DFT results

Calculations on the gas-phase reaction cymene → cyclo[C(CH3)CHCHC(CHCH3)CHCH] + CH3 (cymene: p-cymene) with r2SCAN+rVV10//PBE0-D3(BJ) yield a reaction enthalpy at 298 K of 278.8 kJ/mol.
With PBE0-D3(BJ), we obtain for the gas-phase reaction SiH2Me2 + H2O → SiH2Me(OH) + CH4 a reaction enthalpy at 298 K of -86.8 kJ/mol and a reaction entropy at 298 K and 1 bar of -4 J/(mol K).
Calculations on the gas-phase reaction MoO2Br2 + SiF(OSiH3)3 → MoO(OSi(OSiH3)3)Br2F (second reactant: a molecular model of a fluoride; surface modeled: silica) with ωB97M-V//ωB97X-D3(BJ) (remark: not checked against measurements; the new group bends back onto the metal, which a surface may not allow) yield a reaction enthalpy at 298 K of -2.1 kJ/mol, a Gibbs energy of reaction at 100 °C and 1 bar of 74.8 kJ/mol, a Gibbs energy of reaction at 200 °C and 1 bar of 95.3 kJ/mol, a Gibbs energy of reaction at 300 °C and 1 bar of 115.6 kJ/mol and a Gibbs energy of reaction at 400 °C and 1 bar of 135.6 kJ/mol.
Calculations on the gas-phase reaction HCl + cyclo[CH2SiH2CH2SiH2] → CH3SiH2CH2SiH2Cl (second reactant: a molecular model of a carbosilane ring of two Si; surface modeled: a low-k organosilicate) with r2SCAN-D4//ωB97X-D3(BJ) (remark: not checked against measurements) yield a reaction enthalpy at 298 K of -178.0 kJ/mol.